Calculated properties

PET-OMat-S (machine-learned potential) run on ZnBe4SeTe4 (Imm2, #44) finished: min. optical phonon freq. at Γ (imag. as negative) = 53.06 cm-1